Simulation summary

- substrate-free ZrO2 film with a thickness of 6 cation layers, cut parallel to the (010) plane of the polar Pca21 crystal, polar axis: c, surface substitution: one O by 2 F, substitutions per face: 1, cell area: 27 Å²: r2SCAN+rVV10 (remark: the same calculation in HSE06 missed its lab check; the k-mesh can miss a band edge) ionisation energy (from the bulk band edge, mean of both faces) 8.86 eV
- an isolated pair of neutral N and Sn atoms, lowest electronic state found, positive if the Sn end is positive: scalar-relativistic r2SCAN dipole moment (1.6 Å apart) 2.87 D, dipole moment (1.8 Å apart) 3.46 D
- orthorhombic Pca2_1 Hf0.5Zr0.5O2 with La and Gd on 3.12% and 3.12% of the cation sites and compensating V_O on 1.56% of the O sites, stress-free, Hf15Zr15LaGdO63 SQS supercell, one configuration: r2SCAN+rVV10 mean Bader charge of La 2.12 e, mean Bader charge of Hf 2.73 e, mean Bader charge of Zr 2.68 e, mean Bader charge of Gd 2.21 e, mean Bader charge of O -1.36 e
- SiH3Br adsorbed on Si-terminated tetragonal MoSi2(112): r2SCAN+rVV10//rev-vdW-DF2 (remark: the same calculation in rev-vdW-DF2 missed its lab check on binding energies) harmonic free energy of adsorption at 10 Pa (200 °C) 0.71 eV, harmonic free energy of adsorption at 10 Pa (300 °C) 0.93 eV, harmonic free energy of adsorption at 10 Pa (400 °C) 1.15 eV
- pristine ruthenium (0001) substrate, C atom (in C2H6Si; bonded to 3 H and Si) of the adsorbed product of the step SiMe3* → SiMe2* + Me* (earlier: SiMe3(NMe2) dissociates at its bond to NMe2), coverage = 0.99/nm2: r2SCAN ΔSCF on r2SCAN+rVV10 geometries (remark: not checked against measurements; the product may have lower forms) core-level C 1s binding-energy shift (relative to C bonded to 3 H and Si in gaseous SiMe3(NMe2), after adding the adsorbate-free surface's work function) -0.76 eV, initial-state part of the C 1s shift (relative to C bonded to 3 H and Si in gaseous SiMe3(NMe2), after adding the adsorbate-free surface's work function) 1.47 eV, final-state (screening) part of the C 1s shift (relative to C bonded to 3 H and Si in gaseous SiMe3(NMe2), after adding the adsorbate-free surface's work function) -2.23 eV
- beta-Ga2O3 (#12), Bi substitutional on Ga, Wyckoff position 4i, 6-fold coordinated by O, average bond length 2.00 Å: HSE06 (remark: a charge may not be stable) emission width at 300 K (electron capture at charge +1) 0.68 eV
- GeBr4 adsorbate on a hydroxylated α-Al2O3(0001) surface with a bridging OH coverage of 15.3 per nm², adsorbed as the whole molecule, 0.73 per square nanometre: ωB97M-V//r2SCAN+rVV10 (remark: not checked against measurements) adsorption energy (negative if bound) -0.59 eV
- gaseous ReCl2, name: rhenium dichloride: ωB97M-V//ωB97X-D3(BJ) Re 6s share of the extra electron's orbital in the relaxed anion 56 %, Re 5d share of the extra electron's orbital in the relaxed anion 42 %, root-mean-square radius of the extra electron's orbital in the relaxed anion 1.8 Å
- amorphous Si36F8O68 representing fluorosilicate glass (SiOF) with 7 at.% F, reaction Si-F + NH3 → Si-NH2 + HF of one molecule with one Si-F bond, at one 1.58 Å bond picked for a low transition state, with the attacked Si bonded to F at 1.58, O at 1.60, O at 1.61 and O at 1.62 Å, and the leaving F to Si at 1.58 Å, the 1st of 2 such: PBE0-D3(BJ) on r2SCAN+rVV10 geometries (remark: the glass is a bond-switching model) computed gap of the cell at Γ (before the molecule comes) 8.47 eV, computed gap of the cell at Γ (with the molecule beside it, before it reacts) 8.09 eV, computed gap of the cell at Γ (in the product) 6.82 eV
- the reaction Co(CH3NC(CH3)NCH2)* → Co* + CH3NC(CH3)NCH2* on Co(0001): RPBE//rev-vdW-DF2 (remark: this method puts whole depositions too far uphill) reaction energy (each species adsorbed separately) 0.51 eV
- hydroxylated monoclinic HfO2(-111) surface (2.3 terminal OH/nm², 2.3 bridging OH/nm²), surface Hf atom (bonded to 6 O, and to O of the adsorbate; 1.8 Å below the adsorbate-free surface's top heavy atom; one of 2 alike) beside the adsorbed product of the step O-H* + SiPh(OMe)3 → O-SiPh(OMe)2* + MeOH, coverage = 0.76/nm2: r2SCAN ΔSCF on r2SCAN+rVV10 geometries (remark: its lab check passed, but had no case like this; the product may have lower forms; less sure for a transition metal in a compound) core-level Hf 4f7/2 binding-energy shift (relative to the substrate's own line) 0.05 eV, initial-state part of the Hf 4f7/2 shift (relative to the substrate's own line) -0.01 eV, final-state (screening) part of the Hf 4f7/2 shift (relative to the substrate's own line) 0.06 eV
- bare C54-TiSi2(001), bis(cyclopentadienyl)ruthenium adsorbed, 1.57 nm² cell, gas at 10 Pa: transition-state theory on r2SCAN+rVV10 (remark: not checked against measurements; includes a rearrangement of the surface; the adsorbed molecule has a nearly broken bond; the slab has a lower form) log10 of the equilibrium fractional coverage by the intact molecule, ignoring reactions (250 °C) 0.0